First-principles data

According to r2SCAN+rVV10, Nb3C2Se2 in P63mc has a net magnetization of 0.00 μB/atom.